First-principles data

β-Si3N4(0001) with 6.0 NH2 and 6.0 NH per nm², loss peak (mostly the antisymmetric N-H stretch of weakly hydrogen-bonded NH2 bonded to Si) in the infrared difference spectrum (after less before, reacting groups only, field normal to the surface, 20 cm-1 line width) of the step N-H* + SiMe3Cl → N-SiMe3* + HCl, 1.5 nm² cell | r2SCAN+rVV10 (remark: not checked against measurements; the product may have lower forms) | infrared intensity lost (per cell, as that of one line of the same height) 6.3 km/mol
2×1-reconstructed (100) face of germanium with one hydrogen atom chemisorbed on every dimer atom, loss peak (mostly the Ge-H stretch of GeH bonded to three Ge) in the infrared difference spectrum (after less before, reacting groups only, field normal to the surface, 20 cm-1 line width) of the step Ge-H* + Hf(NMe2)4 → Ge-Hf(NMe2)3* + HNMe2, 1.3 nm² cell | r2SCAN+rVV10 (remark: not checked against measurements; this method's intensities are noisy on Si and Ge, and weak ones by twofold or more; the product may have lower forms) | infrared intensity lost (per cell, as that of one line of the same height) 110 km/mol
hydroxylated m-HfO2(-111) with 2.3 terminal and 2.3 bridging OH groups per nm², loss peak (mostly the O-H stretch of OH bonded to Hf) in the infrared difference spectrum (after less before, reacting groups only, field normal to the surface, 20 cm-1 line width) of the step O-H* + HfBr4 → O-HfBr3* + HBr, 1.3 nm² cell | r2SCAN+rVV10 (remark: not checked against measurements; the product may have lower forms) | infrared intensity lost (per cell, as that of one line of the same height) 13 km/mol
hydroxylated bixbyite In2O3(111) slab carrying 3.4 bridge-bonded OH per nm², loss peak (mostly the O-H stretch of OH bonded to three In) in the infrared difference spectrum (after less before, reacting groups only, field normal to the surface, 20 cm-1 line width) of the step O-H* + HfCl4 → O-HfCl3* + HCl, 1.8 nm² cell | r2SCAN+rVV10 (remark: not checked against measurements; the product may have lower forms) | infrared intensity lost (per cell, as that of one line of the same height) 52 km/mol
H-passivated Si(110) surface with one H bonded to each top-layer Si, loss peak (mostly the Si-H stretch of SiH bonded to three Si) in the infrared difference spectrum (after less before, reacting groups only, field normal to the surface, 20 cm-1 line width) of the step Si-H* + MoO2Cl2 → Si-MoO2Cl* + HCl, 1.3 nm² cell | r2SCAN+rVV10 (remark: not checked against measurements; this method's intensities are noisy on Si and Ge, and weak ones by twofold or more; the product may have lower forms) | infrared intensity lost (per cell, as that of one line of the same height) 48 km/mol
AlN(10-10) slab with a single H adsorbed on every top-layer N and a single NH2 on every top-layer Al, loss peak (mostly the scissor of NH2 bonded to Al) in the infrared difference spectrum (after less before, reacting groups only, field normal to the surface, 20 cm-1 line width) of the step N-H* + HfCl4 → N-HfCl3* + HCl, 0.9 nm² cell | r2SCAN+rVV10 (remark: not checked against measurements; noisy force constants; the product may have lower forms) | infrared intensity lost (per cell, as that of one line of the same height) 98 km/mol
amorphous SiO2 with 4.1 OH/nm², loss peak (mostly the O-H stretch of OH bonded to Si) in the infrared difference spectrum (after less before, reacting groups only, field normal to the surface, 20 cm-1 line width) of the step O-H* + HfCl4 → O-HfCl3* + HCl, 1.5 nm² cell | r2SCAN+rVV10 (remark: not checked against measurements; one small patch, and a learned potential made the glass; the product may have lower forms) | infrared intensity lost (per cell, as that of one line of the same height) 110 km/mol
surface-hydroxylated α-Al2O3(0001) with bridge-bonded OH at an areal density of 15.3 nm⁻², loss peak (mostly the O-H stretch of OH bonded to two Al; the lower in wavenumber of 2 such) in the infrared difference spectrum (after less before, reacting groups only, field normal to the surface, 20 cm-1 line width) of the step O-H* + SiMe3(NMe2) → O-SiMe3* + HNMe2, 1.4 nm² cell | r2SCAN+rVV10 (remark: not checked against measurements; the product may have lower forms) | infrared intensity lost (per cell, as that of one line of the same height) 7.1 km/mol
H-passivated Si0.5Ge0.5(100)-2×1 surface with one H atom per dimer atom, loss peak (mostly the Si-H stretch of SiH bonded to two Ge and Si) in the infrared difference spectrum (after less before, reacting groups only, field normal to the surface, 20 cm-1 line width) of the step Si-H* + MoO2Cl2 → Si-MoO2Cl* + HCl, 1.2 nm² cell | r2SCAN+rVV10 (remark: not checked against measurements; this method's intensities are noisy on Si and Ge, and weak ones by twofold or more; one random arrangement of the alloy; the product may have lower forms) | infrared intensity lost (per cell, as that of one line of the same height) 17 km/mol